hexagonal NbW3Se6Te2 (space group P-6m2) (uniaxial [1-100] strain of +1.6%, laterally clamped) was studied in r²SCAN+D3(BJ), where its density of states within about 0.4 eV of the Fermi energy equals 0.252 states/eV per atom, its E_strained − E_unstrained equals 1.305 meV/atom and its tension-positive uniaxial stress equals 1.630 GPa.

CoNi5O8 (space group F-43m) was studied in r2SCAN (remark: doubtful: the cells may be in different spin or electronic states, so their differences needn't come from the stated change), where its density of states within about 0.4 eV of the Fermi energy equals 0.802 states/eV per atom, its spin polarisation near the Fermi level equals 23.52 % and its largest atomic spin magnetic moment equals 2.357 Bohr magnetons.

orthorhombic BAlPSb (space group Fmm2) was studied in WC, where its density of states within about 0.4 eV of the Fermi energy equals 0.070 states/eV per atom.

Within PBEsol, monoclinic intermetallic CoAg4Ni3 (space group Pm) (remark: doubtful) is found to have a density of states within about 0.4 eV of the Fermi energy of 1.096 states/eV per atom and a largest atomic spin magnetic moment of 1.795 Bohr magnetons.